When hexagonal Hf₅Ga₃ [P6₃/mcm, hexagonal] is calculated with r²SCAN, the net magnetization is 0.1 μB per atom.